| Compound | Space group | System | Method | Remark | Result | observed |
|---|---|---|---|---|---|---|
| Rb$_{2}$Li$_{2}$HfSe$_{4}$ | #21 | - | r²SCAN | - | average electronic part of the relative permittivity 3.689; mean long-wavelength refractive index 1.921 | - |
| La$_{2}$Te$_{3}$ | #167 | - | PET-MAD-S 1.6 (machine-learned potential) | - | formation energy from the elements -1.84 eV per atom | La2Te3 (I-43d): formation enthalpy = -187.5 kcal/mol (298 K) |
| Ce$_{4}$Mn$_{4}$Si$_{3}$Ge | #107 | - | GGA-PBEsol | - | ρ 7.183 g/cm³; average distance from each atom to its closest neighbor 2.518 angstrom; unit cell dimension a 5.819 angstrom; unit cell dimension c 12.80 angstrom; average distance between Si and its 4 nearest neighbours 2.357 angstrom; average distance between Ge and its 4 nearest neighbours 2.421 angstrom | - |
| W$_{2}$TiMoTe$_{8}$ | #187 | [11$\bar{2}$0] axis strained uniaxially by -0.75% | HISS | doubtful | calculated energy band gap 0.23 eV | - |
| Mn$_{4}$Fe$_{2}$AlPb | #139 | - | HSE06 | doubtful | cell volume per atom 16.7 Å³/atom | - |
| Ta2V2WMo | P4mm | - | PET-OMat-S (machine-learned potential) | - | formation energy from the elements -0.07 eV per atom | - |
| Mo2Ge | P-31m | - | LDA | doubtful: it relaxed to a cell whose proportions differ from the given one's by over 8% | DOS near E$_{F}$ (about ±0.4 eV) 0.592 states/eV per atom | - |
| Hf$_{2}$Ti$_{2}$SSe$_{7}$ | #156 | -1% equibiaxial strain in (0001) | r2SCAN+D3(BJ) | - | strain perpendicular to the (0001) plane 0.516 % | - |